DFT results

PET-MAD-S 1.6 (machine-learned potential) predicts that LiTiRhGe [F$\bar{4}$3m] has a formation enthalpy of -0.67 eV atom⁻¹.